compound, system, functional, remark, result
elementary step AlCl3F* → AlCl3* + F* on the Al-terminated (110) surface of γ-TiAl, -, optB88-vdW//rev-vdW-DF2, the same calculation in rev-vdW-DF2 missed its lab check, "intrinsic activation energy of the surface step, from the adsorbed reactant 0.30 eV"
the reaction BF2* → BF* + F* on Rh(111), -, r²SCAN+rVV10//rev-vdW-DF2, the same calculation in rev-vdW-DF2 missed its lab check; the slab's lower magnetic state isn't used, "intrinsic activation energy of the surface step, from the adsorbed reactant 0.88 eV"
"cleavage of oxygen from surface-bound CH3C(CH3)O, with CH3CCH3 and O both staying adsorbed, on Al3Ti(110) terminated by aluminum", -, optB88-vdW//rev-vdW-DF2, the same calculation in rev-vdW-DF2 missed its lab check, "intrinsic activation energy of the surface step, from the adsorbed reactant 0.19 eV; apparent activation energy relative to the gas-phase reactant -1.13 eV"
reaction Ta((CH3)3CN)(N(CH3)2)2(NH3)* → Ta((CH3)3CN)(N(CH3)2)(NH3)* + N(CH3)2* on N-terminated ε-TaN(10-11), -, r²SCAN+rVV10//rev-vdW-DF2, "the same calculation in rev-vdW-DF2 missed its lab check; the barrier may be too low, as DFT didn't follow the whole path", "intrinsic activation energy of the surface step, from the adsorbed reactant 0.68 eV"
bond-breaking step that turns adsorbed CH3CH into adsorbed CH2CH plus hydrogen adatom on Al/Ir-terminated IrAl(110), -, rev-vdW-DF2, this method missed its lab check, "intrinsic activation energy of the surface step, from the adsorbed reactant 0.55 eV"
dissociation of adsorbed Mo(NH2)Cl4 into adsorbed Mo(NH2)Cl3 and Cl on Mo/N-terminated β-Mo2N(001), -, RPBE//rev-vdW-DF2, -, "intrinsic activation energy of the surface step, from the adsorbed reactant 0.29 eV"
CHNH2* → NH2* + CH* on Mo(111), -, RPBE//rev-vdW-DF2, -, "intrinsic activation energy of the surface step, from the adsorbed reactant 0.55 eV"
CH2CH(CH)O(ads) → CHCH(CH)O(ads) + H(ads) on the Ir(211) surface, -, r²SCAN+rVV10//rev-vdW-DF2, the same calculation in rev-vdW-DF2 missed its lab check, "intrinsic activation energy of the surface step, from the adsorbed reactant 0.48 eV"
cleavage of adsorbed CH2C(CH2)CH2O into a surface-bound trimethylenemethane ligand and one oxygen adatom on Ru(0001), tmm: trimethylenemethane, rev-vdW-DF2, this method missed its lab check, "intrinsic activation energy of the surface step, from the adsorbed reactant 0.69 eV"
the reaction CH3O* → HCHO* + H* on Si/Ti-terminated C54-TiSi2(131) (axes a < b < c), -, optB88-vdW//rev-vdW-DF2, "the same calculation in rev-vdW-DF2 missed its lab check; the surface itself rearranges; the barrier may be too low, as DFT didn't follow the whole path", "intrinsic activation energy of the surface step, from the adsorbed reactant 1.38 eV"
WO2I2(ads) → WOI2(ads) + O(ads) on the W(110) surface, -, r²SCAN+rVV10//rev-vdW-DF2, the same calculation in rev-vdW-DF2 missed its lab check, "intrinsic activation energy of the surface step, from the adsorbed reactant 0.63 eV; apparent activation energy relative to the gas-phase reactant -5.41 eV"
reaction Si2* → 2 Si* on Si-terminated PtSi(011) (axes b < a < c), -, r²SCAN+rVV10//rev-vdW-DF2, the same calculation in rev-vdW-DF2 missed its lab check, "intrinsic activation energy of the surface step, from the adsorbed reactant 0.58 eV"
"cleavage of hydrogen from surface-bound CHNH, with CNH and H both staying adsorbed, on NiSi2(111) terminated by silicon", -, RPBE//rev-vdW-DF2, -, "intrinsic activation energy of the surface step, from the adsorbed reactant 1.10 eV"
bond-breaking step that turns adsorbed CHCNH2 into adsorbed CCNH2 plus hydrogen adatom on Ni/Si-terminated NiSi(111), -, optB88-vdW//rev-vdW-DF2, the same calculation in rev-vdW-DF2 missed its lab check, "intrinsic activation energy of the surface step, from the adsorbed reactant 1.90 eV; apparent activation energy relative to the gas-phase reactant -1.25 eV"
the reaction BH3* → BH2* + H* on Co(0001), -, optB88-vdW//rev-vdW-DF2, the same calculation in rev-vdW-DF2 missed its lab check, "intrinsic activation energy of the surface step, from the adsorbed reactant 0.34 eV; apparent activation energy relative to the gas-phase reactant -1.80 eV"
reaction CNH2* → NH2* + C* on Si-terminated hexagonal MoSi2(10-11), -, r²SCAN+rVV10//rev-vdW-DF2, the same calculation in rev-vdW-DF2 missed its lab check, "intrinsic activation energy of the surface step, from the adsorbed reactant 1.37 eV"